Calculated properties

compound, symmetry, functional, remark, E_form [eV atom⁻¹]
La2Rh3Ge, P63/mmc, MACE-MPA-0 (machine-learned potential), -, -0.82
Mn3Fe2Pd2Ni3, P4mm, PET-OMat-S (machine-learned potential), -, -0.06
Mg2BeCd3Te6, P3m1, WC, -, -0.48
SrSnSeS, Cm, DFT-r2SCAN, -, -1.42
Au4Al, Cmmm, DFT-PBEsol, -, -0.18
AlIn5P2As3Sb, Pm, DFT-r2SCAN, -, -0.37
TiGaAl, I41/amd, DFT-HSE06, doubtful: it includes the strain energy of another functional's geometry, -0.49
Zr6AlGa2N3, C2/m, DFT-r2SCAN, -, -1.20
La3NPBi, P21/m, DFT-HSE06, doubtful: it includes the strain energy of another functional's geometry, -1.46
TiNi2Cu, Pmmn, DFT-r2SCAN, -, -0.33
VS3, P-1, MACE-MPA-0 (machine-learned potential), doubtful: it includes the strain energy of another functional's geometry, -0.58
MnNi3Zn2, P-3m1, DFT-PBEsol, -, -0.17
Ca2RuZn6, P-3m1, DFT-r2SCAN, -, -0.22
BaAuZnIn, R3m, DFT-r2SCAN, -, -0.50
PbGe3STe3, Cm, PET-OMat-S (machine-learned potential), -, -0.17
Sc2RuIn, P4/mmm, PET-OMat-S (machine-learned potential), -, -0.58